1. C interstitial near the SiO₂/4H-SiC(11̄00) interface, depth 1.1 Å in amorphous SiO₂ measured from interface 1, bonds to 1 C and 1 O in the +2 charge state and to 1 O and 2 Si in the -2 state: r²SCAN (remark: one site in one model; includes a wider rearrangement of the stack; its rebonding leaves an atom further out short of a bond; the defect moves or rebonds away from this site; its depth differs with its charge; the same calculation in HSE06 missed its lab check) transition level above valence band of 4H-SiC (+2/+1) 0.57 eV, transition level above valence band of 4H-SiC (+1/0) 1.27 eV
2. H interstitial near the Al₂O₃/4H-SiC(0001) interface, a-Al₂O₃ on 4H-SiC(0001̄), C face, interface 2, 2.4 Å into the Al₂O₃, neighbours 1 O at q = +1, 2 Al at q = -1: r²SCAN (remark: one site in one model; one charge is only metastable; the H stays a proton, with its electrons on the stack's own atoms; its depth differs with its charge; the same calculation in HSE06 missed its lab check) transition level above valence band of 4H-SiC (+1/0) 3.51 eV, transition level above valence band of 4H-SiC (0/-1) -0.88 eV